Calculated properties

Formula & Symmetry & Method & Result \\
\hline
CaPt$_4$As$_2$ & P4$_2$/mnm, #136 & r2SCAN meta-GGA & net moment 0.00 μB/atom \\
Lu$_2$Ni$_2$In & P4/mbm, #127 & r2SCAN meta-GGA & bulk modulus 98 GPa \\